Computed values

Within DFT-r2SCAN, Ga<sub>4</sub>LaSr [Immm] is found to have a plasma frequency of 2.52 eV, a rms Fermi velocity of 3.87 ×10⁵ m/s, a resistivity times mean free path of 32.6 ×10⁻¹⁶ Ω m², a lowest plasma frequency of 1.74 eV, a highest plasma frequency of 3.08 eV and a resistivity times mean free path along best axis of 23.6 ×10⁻¹⁶ Ω m².
Sr<sub>5</sub>BaS<sub>6</sub> [C2/m] was studied in r2SCAN+rVV10 shifted to the HSE06 gap, where its refractive index at long wavelengths equals 2.08, its electronic permittivity equals 4.32, its refractive index at 589 nm equals 2.16, its birefringence at long wavelengths equals 0.001, its birefringence at 589 nm equals 0.001 and its Abbe number equals 18.
NiZrAs<sub>2</sub> [P4/nmm] was studied in DFT-r2SCAN, where its unscreened plasma energy of free electrons equals 4.34 eV, its least unscreened plasma energy over polarisations equals 2.75 eV, its lowest plasmon equals 19.31 eV, its plasmonic quality −ε1/ε2 at 633 nm equals 0.12, its sunlight absorbed by an opaque piece equals 38 % and its daylight through a 10 nm film equals 20 %.
Ag<sub>2</sub>RuSc<sub>3</sub> [P4/mmm] was studied in DFT-r2SCAN, where its unscreened plasma energy of free electrons equals 4.85 eV, its least unscreened plasma energy over polarisations equals 4.61 eV, its lowest plasmon equals 11.59 eV, its plasmonic quality −ε1/ε2 at 633 nm equals 0.07, its sunlight absorbed by an opaque piece equals 44 % and its daylight through a 10 nm film equals 36 %.
CaPd5Si [P4/mmm] was studied in DFT-r2SCAN, where its electrons per atom (filled shells, Pd 4d) equals 9.4, its band centre from the Fermi level (filled shells, Pd 4d) equals -2.64 eV, its electrons per atom (filled shells, Si 3p) equals 2.7 and its band centre from the Fermi level (filled shells, Si 3p) equals -4.03 eV.
Y12Co6Cu [Im-3] was studied in DFT-r2SCAN, where its states at the Fermi level equals 0.71 per eV per atom.
Within DFT-r2SCAN, BiRaKO<sub>4</sub> [I4mm] is found to have a field gradient Vzz (K) of 0.162 ×10²¹ V/m², a field gradient's asymmetry (K) of 0.00, a quadrupole coupling size (K) of 0.237 MHz, a highest NQR line (K) of 0.118 MHz, a field gradient Vzz (Ra) of -10.9 ×10²¹ V/m² and a field gradient's asymmetry (Ra) of 0.00.
Sr<sub>2</sub>KSbCl<sub>8</sub> [P2/m] was studied in r2SCAN+rVV10, where its mean Bader basin volume (K) equals 20.8 Å³, its mean Bader basin volume (Sr) equals 19.3 Å³, its mean Bader basin volume (Sb) equals 18.6 Å³ and its mean Bader basin volume (Cl) equals 35.7 Å³.